Ba2Gd2O5 (P4mm) by r²SCAN => percent change in lattice parameter a per 1% change in volume 0.17, percent change in lattice parameter c per 1% change in volume 0.66
Sr2Hf3S8 (C2/m) by r²SCAN+rVV10 => percent change in lattice parameter a per 1% change in volume 0.43, per cent change in b-axis length for a unit-cell volume change of 1 per cent 0.38, percent change in lattice parameter c per 1% change in volume 0.23
lead zirconium titanium oxide (Pb2ZrTiO6) (Cm, monoclinic) by r²SCAN => percent change in lattice parameter a per 1% change in volume 0.57, per cent change in b-axis length for a unit-cell volume change of 1 per cent 0.30, percent change in lattice parameter c per 1% change in volume 0.12
MgB2C2 (Pnnm, orthorhombic) by r²SCAN => percent change in lattice parameter a per 1% change in volume 0.20, per cent change in b-axis length for a unit-cell volume change of 1 per cent 0.66, percent change in lattice parameter c per 1% change in volume 0.14
C54 TiSi2 by r²SCAN => percent change in lattice parameter a per 1% change in volume 0.34, per cent change in b-axis length for a unit-cell volume change of 1 per cent 0.41, percent change in lattice parameter c per 1% change in volume 0.25
BaSb3 (C2/m) by r²SCAN+rVV10 => percent change in lattice parameter a per 1% change in volume 0.31, per cent change in b-axis length for a unit-cell volume change of 1 per cent 0.33, percent change in lattice parameter c per 1% change in volume 0.37
monoclinic LaS2 by r²SCAN => percent change in lattice parameter a per 1% change in volume 0.25, per cent change in b-axis length for a unit-cell volume change of 1 per cent 0.36, percent change in lattice parameter c per 1% change in volume 0.39
double perovskite Bi2NiMnO6 (P21/c, monoclinic) by r²SCAN+U => percent change in lattice parameter a per 1% change in volume 0.11, per cent change in b-axis length for a unit-cell volume change of 1 per cent 0.60, percent change in lattice parameter c per 1% change in volume 0.31
Ca-Pd-In compound CaPdIn2 (Cmcm, orthorhombic) by r²SCAN => percent change in lattice parameter a per 1% change in volume 0.24, per cent change in b-axis length for a unit-cell volume change of 1 per cent 0.45, percent change in lattice parameter c per 1% change in volume 0.31
Sr2Cu(PO4)2 (C2/m) by r²SCAN => percent change in lattice parameter a per 1% change in volume 0.30, per cent change in b-axis length for a unit-cell volume change of 1 per cent 0.21, percent change in lattice parameter c per 1% change in volume 0.46
niobium silicide (Nb5Si3) (I4/mcm, tetragonal) by r²SCAN => percent change in lattice parameter a per 1% change in volume 0.32, percent change in lattice parameter c per 1% change in volume 0.36
gallium aluminum oxide (Ga3AlO6) (P-1, triclinic) by r²SCAN => percent change in lattice parameter a per 1% change in volume 0.31, per cent change in b-axis length for a unit-cell volume change of 1 per cent 0.41, percent change in lattice parameter c per 1% change in volume 0.28
MnAl2TeO8 (Cmmm, orthorhombic) by r²SCAN+U => percent change in lattice parameter a per 1% change in volume 0.29, per cent change in b-axis length for a unit-cell volume change of 1 per cent 0.52, percent change in lattice parameter c per 1% change in volume 0.19